Calculated properties

Rb₂GeCl₄ (space group C2/m), using the Rb₂SnCl₄ cell parameters / RS-DDH / calculated min. direct gap: 5.009 eV
Sc₃Hf₃MnTeSe (space group P-6), treated as non-magnetic / BEEF-vdW / N(E) within ~0.4 eV of E_F: 0.989 states/eV per atom
Zn₂SiSe₄ (space group Fd-3m) / r²SCAN / mean atomic volume: 21.1 A^3/atom
Mo4Cu3 (space group Fmmm), on the lattice of Mo4Ag3 / r2SCAN+SOC / N(E) within ~0.2 eV of E_F: 0.785 states/eV per atom
IrAuCu₄ (space group Pmmm) / HSE / N(E) within ~0.2 eV of E_F: 0.360 states/eV per atom
Pd₅Ni₂Si₂Ge₂ (space group P3m1) / GGA-PBEsol / mean atomic volume: 14.5 A^3/atom
Co₅Ag₃ (space group P3m1), FM ordering / AM05 / magnetization M: 1.04 μB per atom
Nb₆MnTl (space group Pm-3) / r²SCAN / Poisson's ratio (Voigt–Reuss–Hill average): 0.324 / longitudinal sound speed in the polycrystalline material: 5.402 km/s / isotropic aggregate V_S: 2.756 km/s / Θ_D (elastic): 353.8 K